Calculated properties

With BLYP, we obtain for Ca2Pd3Ag (R-3m) a density of states within about 0.4 eV of the Fermi level of 0.393 states/eV per atom.